Simulation summary

- CsNiThSe3 (P-1): r2SCAN+rVV10 formation enthalpy -1.45 eV/atom